Calculated properties

Crystal  Case  Functional  Remark  Substitution energy E_sub [eV]
NaCl-type tin(II) selenide  substitutional I on the Se site, substitution level 1/16  WC  doubtful  0.49